Simulation summary

* amorphous phase of InGaZnO<sub>4</sub> (270 K/ps quench), O atom (bonded to 1 In, 1 Ga and 1 Zn; 2.77 Å from the defect) at interstitial H (charge -1; as H on metal; nearest metals In at 1.8 Å, Zn at 2.1 Å, In at 2.8 Å, Ga at 3.1 Å and Zn at 3.3 Å): r2SCAN (remark: not checked against measurements; a learned potential made the glass; usually not the lowest form at this charge; includes a lasting rearrangement of the glass; without the cell's charged background, about 0.2 eV higher per unit of positive charge; with the core hole its sign may differ) initial-state O 1s binding-energy shift (relative to its element's mean in the defect-free film) -0.33 eV, initial-state O 1s binding-energy shift (relative to the same atom without the defect) -0.38 eV